Relaxed structures from a DFT study of Ru on Al's site in Al4Sb3As (P-43m)

They can include metastable forms and reference structures, such as a clean host or a free molecule. Learned potentials proposed many of the starting structures, and made any amorphous part.

A periodic cell (Al23As6RuSb18, charge +2, net moment 1 μB), relaxed in DD-RSH-CAM with forces of up to 0.12 eV/Å left:
48
Lattice="-6.0351 -6.0351 6.0351 -6.0351 6.0351 6.0351 -6.0351 0 -12.0703" pbc="T T T"
Al -7.497 -1.462 -10.589
Sb -9.066 -0.027 -9.025
Al -7.48 1.408 -7.492
Sb -9.152 -3.118 -5.954
As -6.045 -0.01 -6.033
Sb -9.019 3.013 -6.046
Ru -10.666 -4.64 -4.63
Al -13.478 -1.45 -4.617
Al -7.467 -1.441 -4.553
Al -10.62 1.472 -4.591
Al -4.619 1.454 -4.569
Sb -11.958 -3.12 -3.081
Sb -15.062 -0.028 -3.018
Sb -9.047 0.023 -3.031
Sb -3.015 0.015 -3.01
Sb -12.089 3.006 -2.997
Al -10.574 -1.436 -1.453
Al -10.661 4.609 -1.465
Al -16.62 -1.462 -1.446
Al -4.584 -1.436 -1.449
Al -13.507 1.411 -1.426
Al -7.472 1.468 -1.441
Sb -9.053 -3.049 0.007
As -18.083 0.003 0.022
As -12.045 -0.011 -0.011
As -6.028 0.01 -0.011
Sb -9.052 3.059 -0.03
Al -13.52 -1.417 1.414
Al -7.459 -1.425 1.446
Al -10.59 1.458 1.42
Al -7.489 4.604 1.444
Al -4.597 1.442 1.468
Sb -12.089 -2.981 3.025
Sb -6.029 -3.037 3.014
Sb -9.051 0.004 3.01
Sb -15.174 0.102 2.954
Sb -12.044 3.005 3.003
Sb -6.038 3.042 3.015
Al -7.482 -4.57 4.594
Al -10.614 -1.432 4.598
Al -4.639 -1.443 4.625
Al -13.484 1.471 4.594
Al -7.484 1.472 4.578
As -12.073 0 6.036
As -6.04 0.035 6.04
Sb -9.056 3.02 6.037
Sb -9.052 -3.026 6.052
Al -10.605 1.435 7.481

A periodic cell (Al23As6RuSb18, net moment 1 μB), relaxed in DD-RSH-CAM:
48
Lattice="-6.0351 -6.0351 6.0351 -6.0351 6.0351 6.0351 -6.0351 0 -12.0703" pbc="T T T"
Sb -9.07 -0.03 -9.013
Al -7.458 1.455 -7.52
Al -10.63 -1.487 -7.405
Sb -9.037 3.03 -6.058
As -12.072 0.016 -6.017
As -6.037 0.023 -6.044
Sb -9.059 -3.053 -5.884
Ru -10.659 -4.669 -4.684
Al -13.477 -1.479 -4.579
Al -7.453 -1.418 -4.563
Al -10.611 1.471 -4.58
Al -4.604 1.485 -4.593
Sb -11.937 -3.094 -3.097
Sb -15.064 -0.028 -2.993
Sb -9.035 0.026 -3.011
Sb -3.049 0.017 -3.037
Sb -12.087 3.027 -3.001
Al -10.585 -1.462 -1.469
Al -10.632 4.655 -1.498
Al -4.578 -1.441 -1.439
Al -13.529 1.453 -1.409
Al -7.476 1.48 -1.443
Sb -9.031 -3.001 0.017
As -12.044 -0.004 -0.02
As -6.034 0.012 0.002
As -0.09 -0.026 -0.011
Sb -9.064 3.067 -0.035
Al -13.543 -1.394 1.427
Al -10.606 1.467 1.429
Al -1.493 -1.476 1.46
Al -7.461 -1.443 1.47
Al -4.587 1.441 1.471
Al -7.497 4.599 1.451
Sb -12.092 -2.969 3.01
Sb -6.028 -3.028 3.047
Sb -9.047 0.013 3.017
Sb -15.11 0.158 2.968
Sb -12.045 3.029 3.019
Sb -6.046 3.022 3.013
Al -7.525 -4.588 4.579
Al -10.62 -1.436 4.595
Al -13.49 1.481 4.606
Al -7.486 1.461 4.596
Al -4.614 4.591 4.6
As -12.074 0.004 6.048
Sb -9.081 2.995 6.05
Sb -9.061 -3.012 6.05
Al -10.617 1.427 7.512

A periodic cell (Al23As6RuSb18, charge -1), relaxed in DD-RSH-CAM with forces of up to 0.13 eV/Å left:
48
Lattice="-6.0351 -6.0351 6.0351 -6.0351 6.0351 6.0351 -6.0351 0 -12.0703" pbc="T T T"
Sb -9.078 -0.027 -8.997
Al -7.438 1.501 -7.56
Al -10.589 -1.52 -7.368
As -6.041 0.034 -6.074
Sb -9.031 3.041 -6.054
As -12.067 -0.005 -6.007
Sb -9.081 -3.094 -5.808
Ru -10.677 -4.801 -4.769
Al -7.447 -1.426 -4.602
Al -10.604 1.47 -4.58
Al -4.608 1.486 -4.626
Al -13.447 -1.513 -4.535
Sb -11.858 -3.168 -3.169
Sb -3.067 0.014 -3.064
Sb -15.041 -0.031 -2.972
Sb -9.028 0.008 -3.02
Sb -12.075 3.034 -2.999
Al -10.612 -1.495 -1.507
Al -7.479 1.475 -1.454
Al -10.594 4.691 -1.532
Al -4.571 -1.451 -1.445
Al -13.534 1.489 -1.376
As -0.199 -0.059 -0.07
Sb -9.021 -2.995 0.001
As -12.038 -0.012 -0.028
As -6.032 0.007 -0.002
Sb -9.071 3.062 -0.045
Al -10.609 1.461 1.426
Al -7.457 -1.451 1.471
Al -1.507 -1.478 1.468
Al -13.559 -1.36 1.454
Al -4.585 1.433 1.471
Al -7.499 4.582 1.451
Sb -12.091 -2.972 2.996
Sb -9.042 0.01 3.021
Sb -15.1 0.233 2.963
Sb -12.048 3.03 3.018
Sb -6.038 3.015 3.021
Sb -6.015 -3.025 3.057
Al -7.557 -4.58 4.553
Al -10.621 -1.445 4.597
Al -7.475 1.448 4.61
Al -13.469 1.458 4.617
Al -4.627 4.606 4.615
Sb -9.058 -3.006 6.062
As -12.057 -0.007 6.071
Sb -9.086 2.978 6.058
Al -10.604 1.409 7.537

A periodic cell (Al23As6RuSb18, charge +3, net moment 2 μB), relaxed in DD-RSH-CAM:
48
Lattice="-6.0351 -6.0351 6.0351 -6.0351 6.0351 6.0351 -6.0351 0 -12.0703" pbc="T T T"
Sb -9.062 -0.027 -9.019
Al -7.476 1.395 -7.478
As -6.035 0 -6.02
Sb -9.012 3.015 -6.047
Sb -9.137 -3.095 -5.926
Ru -10.68 -4.671 -4.662
Al -10.621 1.473 -4.587
Al -7.453 -1.415 -4.531
Al -4.616 1.46 -4.549
Sb -11.93 -3.107 -3.106
Sb -15.059 -0.036 -3.032
Sb -9.054 0.027 -3.028
Sb -3.023 -0.001 -3.004
Sb -12.094 3.015 -2.989
Al -16.611 -1.47 -1.461
Al -10.672 4.618 -1.456
Al -10.546 -1.414 -1.416
Al -4.594 -1.435 -1.44
Al -13.51 1.39 -1.439
Al -7.474 1.465 -1.439
Sb -9.05 -3.061 0.022
As -12.044 -0.006 -0.006
As -6.037 0.007 -0.009
Sb -9.037 3.071 -0.035
Al -13.507 -1.419 1.411
Al -7.463 -1.42 1.448
Al -10.579 1.467 1.411
Al -7.486 4.617 1.443
Al -1.486 -1.477 1.486
Al -4.612 1.437 1.47
Sb -15.15 0.117 2.948
Sb -12.094 -2.981 3.033
Sb -6.031 -3.048 3.007
Sb -9.05 0.006 3.005
Sb -12.042 2.995 2.995
Sb -6.053 3.038 3.013
Al -7.498 -4.564 4.584
Al -10.609 -1.431 4.593
Al -4.669 -1.432 4.607
Al -13.457 1.486 4.624
Al -7.491 1.47 4.576
As -12.062 -0.008 6.039
As -6.039 0.045 6.038
Sb -9.066 3.014 6.028
As -6.051 5.996 6.027
Sb -9.06 -3.037 6.055
Al -7.442 -1.446 7.428
Al -10.604 1.433 7.474

A periodic cell (Al23As6RuSb18, charge -3, net moment 2 μB), relaxed in DD-RSH-CAM:
48
Lattice="-6.0351 -6.0351 6.0351 -6.0351 6.0351 6.0351 -6.0351 0 -12.0703" pbc="T T T"
Sb -9.024 0.026 -9.054
Al -7.435 1.565 -7.542
Al -10.527 -1.458 -7.432
As -6.033 0.046 -6.08
As -12.056 -0.006 -6.019
Sb -9.04 3.046 -6.022
Sb -9.135 -3.08 -5.907
Ru -10.721 -4.756 -4.715
Al -7.494 -1.447 -4.684
Al -10.607 1.474 -4.577
Al -4.58 1.463 -4.64
Al -13.459 -1.473 -4.496
Sb -11.923 -3.09 -3.112
Sb -3.039 0.007 -3.059
Sb -6.086 -3 -3.007
Sb -15.054 0.014 -2.967
Sb -9.05 -0.03 -3.026
Sb -12.055 3.043 -3.008
Al -4.578 -1.473 -1.469
Al -10.706 -1.447 -1.466
Al -7.495 1.443 -1.466
Al -10.562 4.649 -1.486
Al -13.543 1.555 -1.377
Sb -9.04 -2.988 -0.034
As -12.088 0.037 0.031
As -6.027 -0.01 -0.015
Sb -9.071 3 0.005
Al -4.559 1.433 1.425
Al -7.477 -1.46 1.454
Al -13.561 -1.383 1.52
Al -10.647 1.465 1.483
Al -7.484 4.55 1.458
Sb -12.059 -3.023 3.007
Sb -6.013 -2.993 3.048
Sb -9.049 0 3.031
Sb -15.136 0.125 2.981
Sb -6.013 2.98 3.004
Al -7.484 -4.608 4.572
Al -10.612 -1.468 4.608
Al -13.522 1.382 4.598
Al -7.467 1.443 4.61
Al -4.607 4.593 4.599
As -6.128 5.971 5.946
Sb -9.013 -3.009 6.046
As -12.046 -0.022 6.085
Sb -9.073 2.988 6.059
Al -10.613 1.422 7.539
Al -7.471 4.595 7.464

A periodic cell (Al23As6RuSb18, charge -1, net moment 2 μB), relaxed in DD-RSH-CAM with forces of up to 0.11 eV/Å left:
48
Lattice="-6.0351 -6.0351 6.0351 -6.0351 6.0351 6.0351 -6.0351 0 -12.0703" pbc="T T T"
Sb -9.05 -0.024 -9.028
Al -7.504 1.481 -7.466
Al -10.577 -1.509 -7.421
Sb -9.003 -3.108 -5.968
As -12.057 -0.027 -6.018
As -6.048 0.017 -6.039
Sb -9.074 3.041 -6.024
Ru -10.677 -4.61 -4.643
Al -7.474 -1.46 -4.605
Al -10.615 1.454 -4.581
Al -4.6 1.469 -4.601
Al -13.473 -1.5 -4.537
Sb -12.019 -3.085 -2.977
Sb -6.024 -3.004 -3.008
Sb -15.069 -0.019 -3.008
Sb -9.052 -0.02 -3.02
Sb -3.04 0.004 -3.045
Sb -12.062 3.039 -3.038
Al -13.49 1.468 -1.462
Al -7.491 1.455 -1.465
Al -10.626 4.666 -1.506
Al -10.637 -1.461 -1.44
Al -4.57 -1.454 -1.445
Sb -9.035 -3.002 0.011
As -12.054 0.02 0
As -6.033 0.002 -0.01
Sb -9.07 3.053 -0.044
Al -13.553 -1.385 1.445
Al -1.454 -1.442 1.421
Al -4.57 1.427 1.449
Al -10.614 1.475 1.443
Al -7.492 4.576 1.442
Al -7.464 -1.449 1.464
Sb -12.093 -2.988 3.002
Sb -6.025 -3.023 3.04
Sb -9.047 0.01 3.018
Sb -15.111 0.153 2.965
Sb -6.035 2.994 2.996
Al -7.496 -4.615 4.573
Al -10.614 -1.457 4.591
Al -7.466 1.438 4.604
Al -13.503 1.46 4.601
Al -4.62 4.586 4.577
Sb -9.036 -3.023 6.039
As -12.067 -0.006 6.044
Sb -9.06 2.994 6.049
As -6.067 6.012 5.994
Al -10.616 1.432 7.506

A periodic cell (Al23As6RuSb18, charge +1, net moment 2 μB), relaxed in DD-RSH-CAM:
48
Lattice="-6.0351 -6.0351 6.0351 -6.0351 6.0351 6.0351 -6.0351 0 -12.0703" pbc="T T T"
Sb -9.066 -0.046 -9.016
Al -7.464 1.418 -7.51
Al -10.666 -1.484 -7.422
Sb -9.029 3.023 -6.063
As -12.073 0.026 -6.024
As -6.033 0.016 -6.032
Sb -9.064 -3.027 -5.877
Ru -10.707 -4.68 -4.707
Al -13.481 -1.478 -4.622
Al -10.614 1.466 -4.577
Al -4.605 1.485 -4.581
Al -7.435 -1.412 -4.53
Sb -11.919 -3.046 -3.069
Sb -15.059 -0.045 -3.007
Sb -9.032 0.035 -3.012
Sb -3.05 0.002 -3.04
Sb -12.098 3.025 -2.988
Al -10.646 4.645 -1.483
Al -10.543 -1.435 -1.429
Al -4.578 -1.444 -1.439
Al -13.528 1.413 -1.413
Al -7.466 1.474 -1.442
Sb -9.025 -3.016 0.031
As -12.036 0 -0.007
As -6.033 0.001 -0.004
Sb -9.05 3.068 -0.045
Al -13.533 -1.402 1.411
Al -10.583 1.467 1.428
Al -7.494 4.6 1.443
Al -7.453 -1.448 1.464
Al -4.593 1.427 1.467
Sb -12.097 -2.966 3.014
Sb -6.024 -3.045 3.031
Sb -9.04 -0.001 3.01
Sb -15.115 0.158 2.969
Sb -12.03 3.014 3.017
Sb -6.056 3.007 2.994
Al -7.527 -4.589 4.56
Al -10.611 -1.442 4.589
Al -13.469 1.493 4.622
Al -7.492 1.455 4.581
Al -4.601 4.552 4.564
Sb -9.062 -3.033 6.045
As -12.065 -0.007 6.04
Sb -9.079 2.987 6.034
As -6.129 5.958 5.982
Al -10.607 1.42 7.497
Al -7.537 4.535 7.493

A periodic cell (Al23As6RuSb18, charge +1), relaxed in DD-RSH-CAM with forces of up to 0.11 eV/Å left:
48
Lattice="-6.0351 -6.0351 6.0351 -6.0351 6.0351 6.0351 -6.0351 0 -12.0703" pbc="T T T"
Al -7.495 -1.459 -10.586
Sb -9.063 -0.028 -9.015
Al -7.467 1.419 -7.49
Sb -9.031 3.012 -6.053
As -12.053 -6.02 -6.01
Sb -9.107 -3.088 -5.958
As -12.069 0.021 -6.031
As -6.043 -0.005 -6.022
Ru -10.65 -4.632 -4.64
Al -13.483 -1.47 -4.62
Al -7.482 -1.455 -4.551
Al -10.614 1.462 -4.581
Al -4.604 1.464 -4.566
Sb -11.982 -3.099 -3.092
Sb -15.062 -0.034 -3.029
Sb -9.044 0.014 -3.019
Sb -3.016 0.014 -3.005
Sb -12.086 3.012 -2.995
Al -10.568 -1.46 -1.454
Al -10.656 4.611 -1.461
Al -16.632 -1.455 -1.449
Al -4.583 -1.441 -1.442
Al -13.528 1.416 -1.438
Al -7.473 1.465 -1.443
Sb -9.045 -3.033 0.016
As -12.052 -0.012 -0.025
As -6.028 0.01 0.005
Sb -9.047 3.056 -0.026
Al -13.525 -1.424 1.41
Al -10.598 1.454 1.42
Al -7.491 4.608 1.448
Al -7.471 -1.444 1.452
Al -4.587 1.444 1.475
Sb -15.158 0.086 2.944
Sb -12.093 -2.981 3.019
Sb -6.031 -3.028 3.013
Sb -9.043 0.01 3.009
Sb -12.041 3.01 3.01
Sb -6.047 3.037 3.019
Al -7.49 -4.558 4.592
Al -4.626 -1.472 4.625
Al -10.615 -1.435 4.581
Al -13.503 1.479 4.588
Al -7.488 1.462 4.585
Sb -9.068 -3.017 6.042
As -12.074 0.003 6.029
Sb -9.048 3.027 6.04
Al -10.609 1.439 7.483

A periodic cell (Al23As6RuSb18, charge -2, net moment 1 μB), relaxed in DD-RSH-CAM with forces of up to 0.10 eV/Å left:
48
Lattice="-6.0351 -6.0351 6.0351 -6.0351 6.0351 6.0351 -6.0351 0 -12.0703" pbc="T T T"
Sb -9.062 0.003 -9.012
Al -7.493 1.549 -7.502
Al -10.551 -1.519 -7.397
As -6.098 0.02 -6.055
As -12.052 -0.022 -6.01
Sb -9.074 3.09 -6.012
Sb -9.135 -3.193 -5.895
Ru -10.666 -4.866 -4.633
Al -7.534 -1.505 -4.648
Al -10.616 1.481 -4.577
Al -4.638 1.467 -4.637
Al -13.434 -1.531 -4.515
Sb -11.925 -3.187 -3.094
Sb -3.081 0.003 -3.091
Sb -6.045 -3.001 -3.006
Sb -15.01 -0.011 -2.99
Sb -9.062 -0.027 -3.03
Sb -12.056 3.089 -3.036
Al -10.679 -1.495 -1.489
Al -4.576 -1.454 -1.454
Al -7.505 1.46 -1.478
Al -10.596 4.705 -1.495
Al -13.505 1.542 -1.421
Sb -9.048 -2.985 0.007
As -12.056 0.026 -0.013
As -6.04 0.014 -0.019
Sb -9.078 3.043 -0.031
Al -1.44 -1.369 1.416
Al -7.474 -1.435 1.459
Al -13.564 -1.329 1.488
Al -4.58 1.436 1.452
Al -10.622 1.466 1.452
Al -7.489 4.564 1.453
Sb -12.094 -2.981 2.995
Sb -6.015 -2.994 3.03
Sb -9.042 0.02 3.039
Sb -6.02 3.01 3.023
Sb -15.038 0.21 3.074
Al -7.561 -4.574 4.496
Al -10.619 -1.455 4.603
Al -7.46 1.453 4.626
Al -13.437 1.46 4.689
As -6.156 -5.976 5.907
Sb -9.041 -3.012 6.046
As -12.016 -0.011 6.109
Sb -9.049 3.024 6.068
Al -10.569 1.437 7.546
Al -10.658 -1.379 10.629

A periodic cell (Al23As6RuSb18, charge -2, net moment 3 μB), relaxed in DD-RSH-CAM:
48
Lattice="-6.0351 -6.0351 6.0351 -6.0351 6.0351 6.0351 -6.0351 0 -12.0703" pbc="T T T"
Sb -9.026 0.026 -9.072
Al -10.556 -1.434 -7.468
Al -7.461 1.525 -7.512
As -6.028 0.031 -6.06
Sb -9.074 -3.009 -5.988
As -12.06 0.002 -6.024
Sb -9.055 3.036 -6.026
Ru -10.664 -4.619 -4.626
Al -7.487 -1.433 -4.641
Al -10.618 1.473 -4.58
Al -4.582 1.458 -4.617
Al -13.496 -1.439 -4.519
Sb -12.017 -3.008 -3.031
Sb -6.065 -3.002 -3.008
Sb -15.089 0.023 -2.979
Sb -9.057 -0.009 -3.019
Sb -3.03 0.01 -3.044
Sb -12.067 3.035 -3.019
Al -4.581 -1.459 -1.461
Al -7.494 1.451 -1.459
Al -10.584 4.614 -1.468
Al -10.674 -1.43 -1.439
Al -13.536 1.524 -1.411
Sb -9.044 -2.996 -0.013
As -12.088 0.031 0.031
As -6.033 -0.002 -0.01
Sb -9.069 3.003 0.014
Al -4.565 1.444 1.424
Al -7.479 -1.453 1.459
Al -13.547 -1.417 1.5
Al -10.64 1.458 1.479
Al -7.487 4.567 1.454
Sb -12.057 -3.022 3.014
Sb -6.03 -3.001 3.047
Sb -9.054 0.004 3.031
Sb -15.102 0.052 3.018
Sb -6.02 2.99 2.999
Al -7.475 -4.624 4.588
Al -10.611 -1.461 4.606
Al -13.529 1.411 4.59
Al -7.473 1.45 4.603
Al -4.621 4.59 4.595
Sb -9.018 -3.009 6.043
Sb -9.076 2.995 6.049
As -6.072 5.999 5.994
As -12.062 -0.005 6.061
Al -7.475 4.591 7.445
Al -10.631 1.442 7.522

A periodic cell (Al23As6RuSb18, charge +2, net moment 3 μB), relaxed in DD-RSH-CAM with forces of up to 0.10 eV/Å left:
48
Lattice="-6.0351 -6.0351 6.0351 -6.0351 6.0351 6.0351 -6.0351 0 -12.0703" pbc="T T T"
Sb -9.067 -0.052 -9.018
Al -7.483 1.399 -7.495
Sb -9.034 3.026 -6.065
As -12.075 0.031 -6.025
As -6.032 0.021 -6.029
Sb -9.066 -3.046 -5.893
Ru -10.676 -4.687 -4.687
Al -10.615 1.466 -4.582
Al -4.611 1.489 -4.569
Al -7.427 -1.4 -4.522
Sb -11.91 -3.072 -3.066
Sb -15.054 -0.05 -3.007
Sb -9.034 0.041 -3.019
Sb -3.057 -0.001 -3.036
Sb -12.104 3.024 -3.004
Al -10.68 4.622 -1.472
Al -10.523 -1.42 -1.418
Al -4.588 -1.437 -1.438
Al -13.507 1.395 -1.433
Al -7.465 1.473 -1.437
Sb -9.043 3.078 -0.05
Sb -9.031 -3.028 0.031
As -12.028 0.001 -0.01
As -6.037 0.004 0
Al -13.514 -1.419 1.391
Al -10.576 1.475 1.423
Al -7.495 4.609 1.446
Al -7.455 -1.44 1.461
Al -4.605 1.43 1.475
Sb -6.034 -3.058 3.021
Sb -12.097 -2.958 3.032
Sb -9.041 0.001 3.005
Sb -15.097 0.155 3.002
Sb -12.027 3.014 3.008
Sb -6.066 3.016 2.999
Al -7.538 -4.588 4.555
Al -4.669 -1.472 4.625
Al -10.602 -1.433 4.595
Al -13.435 1.508 4.646
Al -7.498 1.458 4.577
Al -4.597 4.556 4.564
Sb -9.068 -3.043 6.046
Sb -9.084 2.994 6.023
As -6.128 5.971 5.982
As -12.057 -0.01 6.05
Al -7.456 -1.474 7.425
Al -10.598 1.423 7.492
Al -7.543 4.537 7.486

A periodic cell (Al23As6RuSb18, charge +2, net moment 1 μB), relaxed in DD-RSH-CAM:
48
Lattice="-6.0351 -6.0351 6.0351 -6.0351 6.0351 6.0351 -6.0351 0 -12.0703" pbc="T T T"
Al -7.521 -1.478 -10.577
Sb -9.064 -0.027 -9.013
Al -7.467 1.404 -7.486
Al -10.592 4.559 -7.508
Sb -9.023 3.02 -6.054
As -6.034 0.007 -6.018
Sb -9.118 -3.063 -5.923
Ru -10.687 -4.675 -4.681
Al -10.619 1.466 -4.582
Al -4.611 1.477 -4.557
Al -7.455 -1.435 -4.531
Sb -11.937 -3.084 -3.108
Sb -15.054 -0.035 -3.023
Sb -9.045 0.021 -3.023
Sb -3.03 0.006 -3.013
Sb -12.088 3.023 -2.985
Al -10.66 4.622 -1.45
Al -10.543 -1.442 -1.432
Al -4.585 -1.44 -1.434
Al -13.521 1.402 -1.43
Al -7.467 1.467 -1.435
Sb -9.043 -3.039 0.022
As -12.042 -0.008 -0.016
As -6.031 0.004 0.004
Sb -9.042 3.064 -0.031
Al -13.514 -1.415 1.406
Al -10.584 1.458 1.417
Al -7.49 4.612 1.449
Al -7.464 -1.444 1.454
Al -4.595 1.437 1.472
Sb -15.159 0.111 2.946
Sb -12.099 -2.971 3.028
Sb -6.022 -3.035 3.013
Sb -9.044 0.004 3.006
Sb -12.027 3.007 3.008
Sb -6.057 3.023 3.009
Al -7.51 -4.546 4.571
Al -4.646 -1.462 4.626
Al -10.61 -1.436 4.584
Al -13.47 1.495 4.615
Al -7.498 1.462 4.58
Sb -9.069 -3.025 6.05
As -12.067 -0.008 6.033
As -6.039 0.031 6.038
Sb -9.059 3.015 6.039
As -6.069 5.995 6.009
Al -7.448 -1.464 7.431
Al -10.606 1.429 7.484
